Simulation summary

| formula | space group | case | theory | remark | result |
|---|---|---|---|---|---|
| GaN (P63mc) with Zr on 1.39% of the Ga sites (6.1×10²⁰ cm⁻³) | - | periodic array of neutral dopants, at the undoped r2SCAN lattice, no spin-orbit coupling | LAK on r2SCAN geometries | not checked against measurements | Fermi level above the conduction band edge (undoped host with as many electrons in jellium) 0.931 eV |
| VN | P-6m2 | vacancy-mediated migration of Ga, substitutional on the V site, paired with a V vacancy, chemical potentials limited by the elemental phases or spontaneous vacancy formation, competing compounds neglected | RPBE on r2SCAN geometries | the same calculation in r2SCAN missed its lab check; a structure wasn't relaxed in its final electronic state; diffusion in real samples may be far faster | activation energy of diffusion with equilibrium vacancies (V-rich) 5.99 eV; activation energy of diffusion with equilibrium vacancies (N-rich) 4.04 eV |
| amorphous InGaZnO4 quenched at 270 K/ps | - | O atom (of a hydroxyl; neighbours In at 2.10 Å (which has 5 O), Zn at 2.14 Å (4 O), Zn at 2.23 Å (4 O); H at 0.975 Å; 0.97 Å from the defect) at interstitial H (charge +1; as a hydroxyl; nearest metals Zn at 2.3 Å, Zn at 2.6 Å, In at 2.7 Å, Ga at 2.7 Å and Zn at 2.7 Å) | LAK with a full core hole on r2SCAN geometries | such values missed their lab check; a learned potential made the glass | shift of the onset of the O K-edge absorption (relative to the same atom without the defect) 1.72 eV; shift of the centroid of the O K-edge absorption (relative to the same atom without the defect) 0.49 eV |
| a single Na adatom on Rh(110) | - | - | DFT (PBEsol) | the same calculation in r2SCAN+rVV10 missed its lab check on metal adatoms | adsorption energy from the free atom (negative if bound) -2.516 eV |